| crystal | space group | functional | remark | result |
|---|---|---|---|---|
| Pb₃Ge₃S₂Se₄ | P-3m1 | DFT (PBEsol) | without LO-TO splitting | highest zone-center phonon frequency 234 cm⁻¹ |
| CoVO₄ | P2/c | r2SCAN meta-GGA | - | volume 9.0 Å³ per atom |
| Ag₃InSnBi | R3 | r2SCAN meta-GGA | - | volume 22.7 Å³ per atom |
| WPd | P4/nmm | rev-vdW-DF2 | - | density of states within about 0.2 eV of the Fermi level 1.086 states/eV per atom; mean Fermi velocity 2.716 10⁵ m/s |